DFT results

With r²SCAN, we obtain for W2MoS5Te in P3m1 (remark: doubtful: it includes the strain energy of another functional's geometry) a heat of formation of -0.7 eV per atom.

With r²SCAN+rVV10, we obtain for Ca2In in I4/mmm (remark: doubtful: it includes the strain energy of another functional's geometry) a heat of formation of -0.4 eV per atom.

Calculations on the Mn-Pt-Pd-Ni compound Mn3Pt2PdNi6 in Pmm2, orthorhombic with SevenNet-l3i5 (machine-learned potential) yield a heat of formation of -0.2 eV per atom.

Calculations on C2Hf4InSb in P-6m2, hexagonal with r²SCAN+rVV10 (remark: doubtful: it includes the strain energy of another functional's geometry) yield a heat of formation of -0.9 eV per atom.